When Ti on Al's site in CuAl2 (I4/mcm) (rich limits set by the pure elements or spontaneous vacancies, ignoring other compounds) is calculated with RPBE on r²SCAN geometries (remark: not checked against measurements), the defect formation energy of dissolved Ti, Cu-rich chemical potentials, bulk Ti reference is -0.42 eV and the defect formation energy of dissolved Ti, Al-rich chemical potentials, bulk Ti reference is -0.19 eV.

When an extra Cu atom in borophosphosilicate glass with three B and two P to 14 Si (charge +1, Fermi level at mid-gap, mean over cells' lowest sites) is calculated with PBEsol on r²SCAN geometries (remark: not checked against measurements; the glass is a bond-switching model), the formation energy with μ_Cu = E(bulk Cu) is 1.34 eV and the solution energy relative to a free Cu atom is -2.73 eV.

When ruthenium on the nitrogen site in CNTi₂ (I4₁/amd, no. 141) (alloy with an ordered atomic arrangement) is calculated with PBEsol on r²SCAN geometries (remark: not checked against measurements), the solution energy of Ru relative to bulk Ru and N₂ is 8.40 eV.

When interstitial hydrogen in scandium trialuminide (Pm3̄m, no. 221) (ground-state site, H source gas: H₂) is calculated with PBEsol on rescaled r²SCAN geometries (remark: not checked against measurements), the heat of solution without zero-point correction is 0.53 eV and the dissolution energy with r2SCAN zero-point correction is 0.58 eV.

We ran DFT-r2SCAN on silver on the zirconium site in zirconium nitride (Fm3̄m, no. 225) (chemical potentials bounded by the elemental phases or spontaneous vacancy formation, competing compounds not considered) (remark: not checked against measurements) and found that its defect formation energy of dissolved Ag, Zr-rich chemical potentials, bulk Ag reference is 4.42 eV and its defect formation energy of dissolved Ag, N-rich chemical potentials, bulk Ag reference is 2.20 eV.

We ran PBEsol on r²SCAN geometries on Cu interstitial in a-Al₃O₃N (q = -1, midgap Fermi level, mean over the most stable site in each supercell) (remark: not checked against measurements; a learned potential made the glass) and found that its formation energy with μ_Cu = E(bulk Cu) is 3.38 eV and its solution energy relative to a free Cu atom is -0.70 eV.

When cobalt on the molybdenum site in dimolybdenum nitride (I4₁/amd, no. 141) is calculated with PBEsol on r²SCAN geometries (remark: not checked against measurements; the host's order may not be its lowest; the perfect host can distort, which makes this less sure; may not be converged with the cell's size), the defect formation energy of dissolved Co, chemical potentials fixed by bulk Co and bulk Mo is 0.69 eV.

When low-density a-SiO₂ with one extra Zn atom (charge state 0, ground-state site in each structural model, averaged over models) is calculated with DFT-r2SCAN (remark: not checked against measurements; the glass is a bond-switching model), the formation energy with μ_Zn = E(bulk Zn) is 1.36 eV and the solution energy relative to a free Zn atom is -0.12 eV.

We ran HSE06 on r²SCAN geometries on an extra Ir atom in amorphous Al2O3 (charge -1, Fermi level at mid-gap, mean over cells' lowest sites) (remark: not checked against measurements; a learned potential made the glass) and found that its solution energy relative to a free Ir atom is -1.53 eV.

We ran optB86b-vdW on r²SCAN geometries on Ti on Ta's site in TaN (P-6m2) (rich limits set by the pure elements or spontaneous vacancies, ignoring other compounds) (remark: not checked against measurements) and found that its defect formation energy of dissolved Ti, Ta-rich chemical potentials, bulk Ti reference is -0.76 eV and its defect formation energy of dissolved Ti, N-rich chemical potentials, bulk Ti reference is -3.43 eV.

When Ni on N's site in TiAlN2 (I41/amd) (an ordered alloy) is calculated with RPBE on r²SCAN geometries (remark: not checked against measurements), the solution energy of Ni relative to bulk Ni and N₂ is 6.11 eV.

When zinc on the nickel site in nickel monosilicide (Pnma, no. 62) (chemical potentials bounded by the elemental phases or spontaneous vacancy formation, competing compounds not considered) is calculated with RPBE on r²SCAN geometries (remark: not checked against measurements), the defect formation energy of dissolved Zn, Ni-rich chemical potentials, bulk Zn reference is 2.19 eV and the defect formation energy of dissolved Zn, Si-rich chemical potentials, bulk Zn reference is 1.26 eV.

When one Cl2 molecule in amorphous SiO2 of low density (at one cell's lowest site, centred 3.13 Å from the nearest atom of the undisturbed glass, closest contact Cl to O 3.14 Å) is calculated with r²SCAN on r²SCAN+rVV10 geometries (remark: not checked against measurements; the glass is a bond-switching model), the insertion energy (from the gas phase, negative when bound) is -0.20 eV.

We ran DD-PBE0 on r²SCAN geometries on an extra K atom in OSG (SiCOH) with a methyl group on every Si (q = +1, midgap Fermi level, mean over the most stable site in each supercell) (remark: not checked against measurements; the glass is a bond-switching model) and found that its solution energy relative to a free K atom is -2.57 eV.

We ran DFT-r2SCAN on one N atom captured by the Al monovacancy in titanium aluminide (P4/mmm, no. 123) (N adjacent to 1 Al and 4 Ti, including the cost of creating the Al vacancy, relative to gas-phase N₂ and pure aluminum) (remark: not checked against measurements; run without spin, though r2SCAN would give the crystal moments) and found that its heat of solution without zero-point correction is -0.03 eV and its heat of solution with zero-point correction is -0.01 eV.

When one N atom captured by the Al monovacancy in rhodium aluminide (Pm3̄m, no. 221) (N coordination: 4 Al + 1 Rh, one Rh shifted from Rh site to Al site, includes vacancy creation, N source: NH₃ (H₂ evolved), reference for removed Al: pure element) is calculated with r²SCAN+rVV10 on rescaled r²SCAN geometries (remark: not checked against measurements), the heat of solution without zero-point correction is 5.81 eV and the dissolution energy with r2SCAN zero-point correction is 5.39 eV.

We ran PBE0-D3(BJ) on r²SCAN+rVV10 geometries on one H2 molecule in a-Al₂O₃ (lowest-energy site in one cell, centered 2.08 Å from the nearest atom of the pristine glass, shortest contact H–O 2.00 Å) (remark: not checked against measurements; a learned potential made the glass) and found that its insertion energy (from the gas phase, negative when bound) is 0.10 eV.

We ran DFT-r2SCAN on Li interstitial in a-Zn₂SiO₄ (q = +1, midgap Fermi level, mean over the most stable site in each supercell) (remark: not checked against measurements; a learned potential made the glass) and found that its formation energy with μ_Li = E(bulk Li) is -2.84 eV and its solution energy relative to a free Li atom is -4.42 eV.

We ran DFT-r2SCAN on tungsten on the titanium site in titanium trialuminide (I4/mmm, no. 139) (chemical potentials bounded by the elemental phases or spontaneous vacancy formation, competing compounds not considered) (remark: not checked against measurements) and found that its defect formation energy of dissolved W, Ti-rich chemical potentials, bulk W reference is 0.70 eV and its defect formation energy of dissolved W, Al-rich chemical potentials, bulk W reference is -1.04 eV.

We ran DFT-r2SCAN on one N atom captured by the Al monovacancy in ruthenium aluminide (Pm3̄m, no. 221) (1 Al and 4 Ru neighbouring N, after migration of one Ru from its own sublattice to that of Al, energy to create the vacancy included, N supplied by N₂ gas, Al removed to a pure Al reservoir) (remark: not checked against measurements) and found that its heat of solution without zero-point correction is 3.79 eV and its heat of solution with zero-point correction is 3.83 eV.

When one HCl molecule in amorphous SiOCN with 11 at.% H (Si₄₀O₄₀N₁₈C₁₀H₁₄ model) (lowest-energy site in one cell, centered 2.79 Å from the nearest atom of the pristine glass, shortest contact H–O 1.88 Å) is calculated with PBE0-D3(BJ) on r²SCAN+rVV10 geometries (remark: not checked against measurements; the glass is a bond-switching model; for the intact gas, which may also react with the glass), the insertion energy (from the gas phase, negative when bound) is -0.57 eV.

We ran PBE0-D3(BJ) on r²SCAN+rVV10 geometries on one NH3 molecule in Si₂₂C₂₂O₃₃H₆₆ model of organosilicate glass (SiCOH) with a methyl-to-silicon ratio of 1 (most stable site in a single supercell, center 2.28 Å from the nearest unperturbed host atom, shortest guest–host distance d(H–H) = 2.31 Å) (remark: not checked against measurements; the glass is a bond-switching model) and found that its insertion energy (from the gas phase, negative when bound) is -0.39 eV.

When cobalt on the molybdenum site in molybdenum mononitride (Pnma, no. 62) (chemical potentials bounded by the elemental phases or spontaneous vacancy formation, competing compounds not considered) is calculated with PBEsol on r²SCAN geometries (remark: not checked against measurements; the perfect host can distort, which makes this less sure), the defect formation energy of dissolved Co, Mo-rich chemical potentials, bulk Co reference is 1.63 eV and the defect formation energy of dissolved Co, N-rich chemical potentials, bulk Co reference is 0.56 eV.

We ran optB86b-vdW on r²SCAN geometries on aluminum on the cobalt site in cobalt disilicide (Fm3̄m, no. 225) (chemical potentials bounded by the elemental phases or spontaneous vacancy formation, competing compounds not considered) (remark: not checked against measurements) and found that its defect formation energy of dissolved Al, Co-rich chemical potentials, bulk Al reference is 2.37 eV and its defect formation energy of dissolved Al, Si-rich chemical potentials, bulk Al reference is 1.03 eV.

When an In atom dissolved interstitially in amorphous SiBCN with 8% H content (q = +3, midgap Fermi level, mean over the most stable site in each supercell) is calculated with r²SCAN+rVV10 on r²SCAN geometries (remark: not checked against measurements; the glass is a bond-switching model; the guest binds to a flaw of the glass in some cells; the glass settled further in some cells), the formation energy with μ_In = E(bulk In) is 2.33 eV and the solution energy relative to a free In atom is -0.32 eV.

We ran DFT-r2SCAN on interstitial silicon in AlNTi₂ (P6₃/mmc, no. 194) (remark: not checked against measurements) and found that its heat of solution of Si from bulk silicon is 1.39 eV.

We ran PBE0-D3(BJ) on r²SCAN+rVV10 geometries on one triplet O2 molecule in a-Si₄O₅N₂ (most stable site in a single supercell, center 2.67 Å from the nearest unperturbed host atom, shortest guest–host distance d(O–O) = 2.77 Å) (remark: not checked against measurements; a learned potential made the glass; the search can miss sites where the gas takes an electron or reacts) and found that its insertion energy (from the gas phase, negative when bound) is -0.09 eV.

When Sn interstitial in a-Al₂O₃ (charge state 0, ground-state site in each structural model, averaged over models) is calculated with DD-PBE0 on r²SCAN geometries (remark: not checked against measurements; a learned potential made the glass), the solution energy relative to a free Sn atom is 0.18 eV.

When zinc on the nitrogen site in titanium nitride (Fm3̄m, no. 225) (chemical potentials bounded by the elemental phases or spontaneous vacancy formation, competing compounds not considered) is calculated with PBEsol on r²SCAN geometries (remark: not checked against measurements), the defect formation energy of dissolved Zn, Ti-rich chemical potentials, bulk Zn reference is 4.29 eV and the defect formation energy of dissolved Zn, N-rich chemical potentials, bulk Zn reference is 6.83 eV.

We ran DD-PBE0 on r²SCAN geometries on one excess Rh atom in hydrogenated a-SiCN at 39 at.% H (q = +3, midgap Fermi level, mean over the most stable site in each supercell) (remark: not checked against measurements; the glass is a bond-switching model) and found that its solution energy relative to a free Rh atom is 2.05 eV.

When zinc on the nickel site in nickel monoaluminide (Pm3̄m, no. 221) (chemical potentials bounded by the elemental phases or spontaneous vacancy formation, competing compounds not considered) is calculated with RPBE on r²SCAN geometries (remark: not checked against measurements), the defect formation energy of dissolved Zn, Ni-rich chemical potentials, bulk Zn reference is 1.41 eV and the defect formation energy of dissolved Zn, Al-rich chemical potentials, bulk Zn reference is 0.37 eV.

We ran r²SCAN+rVV10 on one H2 molecule in a-Al₃O₃N (lowest-energy site in one cell, centered 2.54 Å from the nearest atom of the pristine glass, shortest contact H–O 2.24 Å) (remark: not checked against measurements; a learned potential made the glass; for the intact gas, which may also react with the glass) and found that its insertion energy (from the gas phase, negative when bound) is 0.03 eV and its ZPE term in the dissolution energy is 0.14 eV.